First-principles data

| compound | system | theory | remark | stable charge state q at EF = EV (4H-SiC) [e] | stable charge state at the CBM of 4H-SiC [e] |
|---|---|---|---|---|---|
| an O vacancy near the interface of SiO2 on the polar faces of 4H-SiC | 5.3 Å into the amorphous SiO2 from interface 2, the C face, (000-1), of 4H-SiC against SiO2, at a site bonded to 2 Si | r2SCAN | one site in one model; shallow levels aren't counted | 2 | 0.00 |